DFT results

compound, case, functional, shortest bond length between an S atom of the adsorbate and an Rh atom of the surface [angstrom]
atomic sulfur adsorbed on the clean (111) facet of Rh, surface coverage 1.01 /nm², rev-vdW-DF2, 2.25